Simulation summary

formula & space group & case & theory & result \\
\hline
Ir8Li3ZnGe4 & I4/mmm & - & GAM & electronic DOS in a window of about ±0.4 eV centered on the Fermi energy 0.236 states/eV per atom \\
CaAt2 & P-3m1 & +3% biaxial strain in (0001), no Poisson relaxation & LDA & calculated smallest direct gap 2.728 eV \\